Simulation summary

| formula | space group | theory | result |
|---|---|---|---|
| Rh2In | Pnma | DFT-r2SCAN | average interband contribution to Im(ε) in the 800–2500 nm range 58 |
| tetragonal Ca2MgZn | P4/mmm | DFT-r2SCAN | reflectance trough wavelength 610 nm; reflectivity at the bottom of the spectral dip 50 % |
| PbCdI4 | C2/m | r2SCAN+rVV10 | theoretical E_g^dir 2.86 eV; theoretical band gap with SOC 2.21 eV |
| NbNiIrAl | I-4m2 | DFT-r2SCAN | density of states at the Fermi energy 0.13 per eV per atom |
| trigonal Hf4GeAs3 | P-3m1 | DFT-r2SCAN | ρλ along the worst axis 40.6 ×10⁻¹⁶ Ω m² |
| CsCuZrBr6 | C2 | r2SCAN+rVV10 | b-axis hole mass m_h,b 3.8 m_e; a-axis hole effective mass 11 m_e |
| tetragonal Li2BeI4 | I-42m | DFT-HSE06 | theoretical E_g^dir 5.30 eV; theoretical band gap with SOC 4.97 eV; theoretical min. direct gap (incl. SOC) 4.97 eV |
| tetragonal ScGa5Al | P4/mmm | DFT-r2SCAN | formation energy -0.2 eV/atom |
| tetragonal Y2Pt3CuSn4 | P-4m2 | DFT-r2SCAN | Y 4d partial density of states at the Fermi level per eV per Y atom 0.63; Pt 5d partial density of states at the Fermi level per eV per Pt atom 0.21; Cu 3d partial density of states at the Fermi level per eV per Cu atom 0.11; Sn 5s partial density of states at the Fermi level per eV per Sn atom 0.042; Sn 5p partial density of states at the Fermi level per eV per Sn atom 0.32 |
| tetragonal Ba2MgGa4Al3 | P-4m2 | DFT-r2SCAN | unsigned quadrupole coupling constant (QCC) of Mg 4.52 MHz; highest Mg NQR frequency 1.36 MHz |
| La2RuZn2 | C2/m | DFT-r2SCAN | unscreened plasma energy of the conduction electrons 2.73 eV; unscreened plasma energy (minimum over polarisation directions) 2.32 eV; lowest bulk plasmon energy 12.31 eV; negative of the ratio of the real to the imaginary part of the permittivity at 633 nm 0.11; percentage of solar radiation absorbed by an opaque slab 40 %; fraction of daylight transmitted by a 10-nm-thick film 22 % |
| tetragonal BaSc2Bi2S | P4/mmm | r2SCAN+rVV10 | Ba 5p PDOS per atom integrated over occupied states 6.0; centre of gravity of the occupied Ba 5p states with respect to the Fermi energy -14.84 eV; Sc 3d PDOS per atom integrated over occupied states 1.9; centre of gravity of the occupied Sc 3d states with respect to the Fermi energy -2.97 eV; Bi 6s PDOS per atom integrated over occupied states 1.8; centre of gravity of the occupied Bi 6s states with respect to the Fermi energy -11.21 eV |
| orthorhombic EuAg2SiSe4 | I222 | r2SCAN+rVV10 shifted to the HSE06 gap | refractive index extrapolated to infinite wavelength 2.74; high-frequency dielectric constant ε_∞ 7.52; n(589 nm) 2.92; long-wavelength Δn 0.209; optical anisotropy Δn (589 nm) 0.337; direct absorption onset at α = 1 μm⁻¹ 1.54 eV |
| monoclinic Rb5EuMo4O16 | P2/m | r2SCAN shifted to the HSE06 gap | refractive index along the b axis at 589 nm 1.79; principal refractive index at 589 nm (axis close to the bc-plane normal) 1.81; n (λ = 589 nm, E at 4° to c) 1.83 |
| Ni2Rh3Pt4 | C2/m | DFT-r2SCAN | density of states at the Fermi energy 1.16 per eV per atom |
| orthorhombic Mg14ZrSn | Amm2 | DFT-r2SCAN | unscreened plasma energy of the conduction electrons 4.07 eV; unscreened plasma energy (minimum over polarisation directions) 3.51 eV; lowest bulk plasmon energy 11.76 eV; negative of the ratio of the real to the imaginary part of the permittivity at 633 nm 1.1; percentage of solar radiation absorbed by an opaque slab 21 %; fraction of daylight transmitted by a 10-nm-thick film 20 % |
| orthorhombic Na3Eu(CO3)3 | Ama2 | DFT-r2SCAN | depth of the other spin channel's band edge below the valence band maximum 0.36 eV; CBM offset between the two spin channels 3.99 eV |
| monoclinic HgRhTeO6 | C2/c | DFT-HSE06 | maximum magnitude of the atomic-sphere moment μ(Rh) 0.53 μ_B; maximum magnitude of the atomic-sphere moment μ(O) 0.13 μ_B |
| TiV5Sn2 | P-4m2 | DFT-r2SCAN | ρλ along the worst axis 39.2 ×10⁻¹⁶ Ω m²; transport spin polarization -59 % |
| trigonal LiCoS2 | P-3m1 | DFT-r2SCAN | mean Bader effective charge Q_B of Li 0.89 e; mean Bader effective charge Q_B of Co 0.81 e; mean Bader effective charge Q_B of S -0.85 e |
| monoclinic Ge2SiF8 | C2/m | DFT-HSE06 | theoretical E_g^dir 6.14 eV; theoretical band gap with SOC 6.12 eV |
| trigonal CoTi3S6 | P-31c | DFT-r2SCAN | log-log slope of magnetic moment versus volume 1.38; bulk modulus of elasticity 69.5 GPa |
| tetragonal La2RuIn8 | P4/mmm | DFT-r2SCAN | average volume per atom 25 Å³ per atom |
| tetragonal PdCu9Au2 | P4/mmm | DFT-r2SCAN | mean Bader effective charge Q_B of Pd -0.40 e; mean Bader effective charge Q_B of Cu 0.17 e; mean Bader effective charge Q_B of Au -0.58 e |